Computed values

Q: What does DFT (PBEsol) give for the band of the antisymmetric B-H stretch of BH2 bonded to two Ge (one mode per cell) at the reacting site after the step BH3(g) + H* → BH2* + H2(g) (at a surface Ge atom next to Ge) on H-covered Si(001)-2×1 (2.4 nm² cell) (remark: not checked against measurements; the product may have lower forms)?
A: The IR band intensity per simulation cell (electric field along the surface normal) is 0.0 km/mol.

Q: What does DFT (PBEsol) give for the band of the Si-O stretch of OH bonded to Si (mixed with the motion of the slab's own bonds; 4 modes per cell) at the reacting site before the step O-H* + SiMe3(NMe2) → O-SiMe2(NMe2)* + CH4 on a-SiO2 surface at a coverage of 4.1 OH/nm² (1.5 nm² cell) (remark: not checked against measurements; one small patch, and a learned potential made the glass)?
A: The IR band intensity per simulation cell (electric field along the surface normal) is 230 km/mol.